Calculated properties

Compound & Symmetry & Theory & Electron effective mass [m0] \\
\hline
InAlO3 & Cm & PW91 & 0.24 \\